First-principles data

At the HSE06 at r²SCAN's lattice level, the F–O complex (F_i–O_F) in cubic CaF2 (charge -1, C3v symmetry, local vibrational mode: the highest of 3, shared by the defect's O and F) shows a ν_harm of 463 cm^-1.
At the r2SCAN level, interstitial N (N_i) in BN in F-43m (charge 0, D2 but nearly D2d symmetry, local vibrational mode: the highest of 2, mainly a stretch of N-N) shows a ν_harm of 1712 cm^-1, a harmonic LVM frequency (defect nitrogen as ¹⁵N instead of ¹⁴N) of 1684 cm^-1 and a harmonic LVM frequency (¹⁵N instead of ¹⁴N on one atom 1.27 Å away from the defect nitrogen) of 1684 cm^-1.
At the r2SCAN level, the Si–Ag complex (Si_Zn–Ag_Zn) in ZnO (zinc oxide) (charge +2, C1 symmetry, local vibrational mode: the 4th highest of 4, mostly of atoms other than the defect's Si) (remark: its lab check passed, but had no case like this) shows a ν_harm of 775 cm^-1 and a harmonic vibrational frequency with silicon-30 substituted for the defect's silicon-28 atom of 774 cm^-1.
At the PBEsol at r²SCAN's lattice level, the F–P complex (F_i–P_N) in GaN (gallium nitride) (charge +3, C1 symmetry, local vibrational mode: the 3rd highest of 5, mainly a stretch of Ga-P, in a phonon gap) (remark: its lab check passed, but had no case like this; the structure may be metastable in r2SCAN) shows a ν_harm of 449 cm^-1.
According to r²SCAN+rVV10, the band of the antisymmetric Ti-Cl stretch of Cl bonded to Ti (mixed with the bend of OH bonded to Hf and Ti; skeletal bend at Ti bonded to three Cl and two O; the lower in wavenumber of 2 such; one mode per cell) at the reacting site after the step Hf-O-H* + TiCl4 → Hf-O-TiCl3* + HCl (earlier: HfCl4 binds at O-H and loses Cl as HCl, then H2O replaces the grafted group's Cl with OH, releasing HCl (three times)) on α-cristobalite SiO2(101) with 4.9 single silanols per nm² (1.6 nm² cell) (remark: such values missed their lab check in r2SCAN+rVV10; the product may have lower forms) has a ν̃_harm of 463 cm^-1.
At the rev-vdW-DF2 level, the band of the W-Cl stretch of Cl bonded to W (one mode per cell) at the reacting site after the step WCl4* → WCl3* + Cl* (earlier: WCl5 dissociates at its bond to Cl) on bare Ru(0001) (1.0 nm² cell) (remark: such values missed their lab check in r2SCAN+rVV10; the product may have lower forms) shows a ν̃_harm of 342 cm^-1.
At the r2SCAN level, the P–B complex (P_Si–B_Si) in hafnon (HfSiO4) (charge 0, Cs symmetry, local vibrational mode: the 5th highest of 6, in a phonon gap) (remark: its lab check passed, but had no case like this) shows a ν_harm of 781 cm^-1, a harmonic LVM frequency for ¹⁰B instead of ¹¹B at the defect B site of 808 cm^-1 and a harmonic wavenumber after ¹⁶O → ¹⁸O isotopic substitution of one oxygen atom 1.51 Å from the defect's boron of 778 cm^-1.
According to r²SCAN+rVV10, the band of the Hf-O stretch of O bonded to Hf and two W (mixed with the W-O stretch of O bonded to Hf and two W; one mode per cell) at the reacting site after the step HfCl4 → HfCl3* + Cl* on W(110) with O occupying threefold hollows at half-monolayer coverage, (2×1) (simulation cell of 1.1 nm²) (remark: such values missed their lab check in r2SCAN+rVV10; the product may have lower forms) has a ν̃_harm of 658 cm^-1.
At the PBEsol at r²SCAN's lattice level, the Zr–Si complex (Zr_Y–Si_Y) in cubic Y2O3 (charge 0, C1 symmetry, local vibrational mode: the highest of 3) (remark: its lab check passed, but had no case like this) shows a ν_harm of 723 cm^-1.
According to PBEsol at r²SCAN's lattice, Al on Zn's site next to P on Te's site in ZnTe in F-43m (charge 0, C3v symmetry, local vibrational mode: the 3rd highest of 6 found about its light atoms, 2-fold degenerate) (remark: the defect has a further local mode, which wasn't calculated; further local modes may be missing) has a vibrational wavenumber in the harmonic approximation using a cell with 64 sites and a single k point of 264 cm^-1.
According to RPBE at r²SCAN's lattice, C on O's site next to Si on Ga's site in beta-Ga2O3 in C2/m (charge -1, at a 4-fold site of O and a 4-fold site of Ga, Cs symmetry, local vibrational mode: the 2nd highest of 2) (remark: its lab check passed, but had no case like this; may lie within the host's longitudinal optical band) has a ν_harm of 803 cm^-1.
According to r²SCAN+rVV10, a loss peak (mostly the Si-H stretch of SiH bonded to three Si) in the infrared difference spectrum (after less before, reacting groups only, field normal to the surface, 20 cm-1 line width) of the step Ge2H6(g) → GeH3* + GeH3* (at two bonded surface atoms (bare Si and bare Ge)) on otherwise H-covered Si(110) (1.3 nm² cell) (remark: the product may have lower forms) has a ν̃_harm of 2140 cm^-1.
At the PBEsol at r²SCAN's lattice level, the H–Sc complex (H_i–Sc_Hf) in HfO2 (hafnium oxide) in Pca21 (charge -2, C1 symmetry, local vibrational mode: the highest of 3) shows a ν_harm of 1508 cm^-1.
According to rev-vdW-DF2, the band of the bend of NH bonded to two Si (the lower in wavenumber of 2 such; one mode per cell) at the reacting site before the step N-H* + Ru(EtCp)(dmpd) → N-Ru(EtCp)* + Hdmpd (dmpd = 2,4-dimethylpentadienyl) on β-Si3N4(0001) with 6.0 NH2 and 6.0 NH per nm² (1.5 nm² cell) (remark: such values missed their lab check in r2SCAN+rVV10; less sure, as it couples to atoms that were held) has a ν̃_harm of 781 cm^-1.
At the RPBE at r²SCAN's lattice level, Si on C's site next to Si on C's site in 4H-SiC in P63mc (4H polytype, charge +2, Cs symmetry, local vibrational mode: the 2nd highest of 3, mostly of atoms other than the defect's Si, in a phonon gap) (remark: its lab check passed, but had no case like this) shows a ν_harm of 649 cm^-1.
At the PBEsol at r²SCAN's lattice level, the vacancy–B complex (v_Mg–B_Mg) in MgO (magnesium oxide) (charge -1, Cs symmetry, local vibrational mode: the 3rd highest of 4, mainly a stretch of O-B) (remark: its lab check passed, but had no case like this) shows a ν_harm of 815 cm^-1.